SiC (space group P6_3mc, No. 186), interstitial He at the C core of the vacancy-type Frank partial dislocation, 4H polytype, b = 1/4[0001], line direction ⟨11-20⟩, fault plane (0001), lowest-energy core found, one defect every 12.3 Å along the line | dielectric-dependent r2SCAN hybrid on r2SCAN geometries (remark: the same calculation in r2SCAN missed its lab check in Si; the clean core has a lower form, which was corrected for; the core shifts or is rebuilt, so it depends on the defects' spacing) | binding energy to the dislocation (positive if they attract, charge 0): 0.62 eV
GaAs (space group F-43m), N on As's site at the As core of the perfect 60° dislocation, Burgers vector 1/2⟨110⟩, line along ⟨110⟩, glide plane (111), core structure: glide set, with a 5/7 ring and a single period, one defect per 16.0 Å of line | HSE06 on r2SCAN geometries (remark: the same calculation in r2SCAN missed its lab check in Si) | binding energy to the dislocation (positive if they attract, Fermi level 0.17 eV above the valence band): 1.14 eV | binding energy to the dislocation (positive if they attract, Fermi level 1.08 eV above the valence band): 1.14 eV